DFT results

- Cu2ZnB2O6 in P2_1/c: r²SCAN shifted to the HSE06 gap long-wavelength refractive index 1.83, ion-clamped dielectric constant 3.35, refractive index at a wavelength of 589 nm 1.87, long-wavelength birefringence 0.244, birefringence at 589 nm 0.275, constringence 29
- Y8InS4 in I4/m: r²SCAN+rVV10 (remark: metallic, and in good metals electrons carry most of the heat) B/G 1.77, longitudinal sound velocity 5.08 km s⁻¹, S-wave velocity VS 2.88 km s⁻¹, average sound speed v_avg 3.21 km s⁻¹, Debye characteristic temperature 326 K, minimum phonon thermal conductivity 0.70 W m-1 K-1